LaNi3Cu2 (P6/mmm): theory against experiment

Formation energy
- calculated, MACE-MPA-0 (machine-learned potential): -0.261 eV/atom
- calculated, r²SCAN+rVV10: -0.212 eV/atom
- calculated, optB86b-vdW: -0.273 eV/atom
- calculated, PBEsol: -0.244 eV/atom
- calculated, LDA: -0.215 eV/atom
- calculated, PET-OMat-S (machine-learned potential): -0.258 eV/atom
- calculated, r2SCAN: -0.216 eV/atom
- calculated, HSE06: -0.18 eV/atom
- measured: -128.3 kJ/mol, or -0.2216 eV/atom (formation enthalpy, 298 K)

Band gap
- calculated, r2SCAN: 0.00 eV
- calculated, PBE: 0.00 eV
- calculated, optB88-vdW: 0.00 eV
- calculated, HSE06: 0.00 eV
- calculated, PBEsol: 0.00 eV
- calculated, WC: 0.00 eV
- calculated, PBEsol+DMFT: 0.00 eV
- calculated, HISS+SOC: 0.00 eV
- calculated, r²SCAN+rVV10: 0.00 eV
- calculated, r²SCAN+SOC: 0.00 eV
- calculated, SG4: 0.00 eV
- calculated, N12: 0.00 eV
- calculated, LDA: 0.00 eV
- calculated, HISS: 0.00 eV
- measured: 0 eV (Haucke compound, a metal, no gap)

Debye temperature
- calculated, r2SCAN: 349 K
- measured: 349.3 K (Haucke compound, polycrystal, calorimetric, low-temperature calorimetry)